First-principles data

compound; space group; functional; result
PdNb2O6; C2/c; r²SCAN; "Bader volume averaged over Pd sites 19.9 Å^3; Bader volume averaged over Nb sites 9.3 Å^3; Bader volume averaged over O sites 13.1 Å^3"
Ba6Rh2Ag; P-31m, trigonal; r²SCAN; "Bader volume averaged over Ba sites 42.9 Å^3; Bader volume averaged over Rh sites 43.5 Å^3; Bader volume averaged over Ag sites 56.6 Å^3"
Sr3Au2Zn9; Immm, orthorhombic; r²SCAN; "Bader volume averaged over Sr sites 18.5 Å^3; Bader volume averaged over Au sites 26.1 Å^3; Bader volume averaged over Zn sites 19.2 Å^3"
WO2; P42/mnm, tetragonal; r2SCAN+U; "Bader volume averaged over W sites 11.3 Å^3; Bader volume averaged over O sites 11.9 Å^3"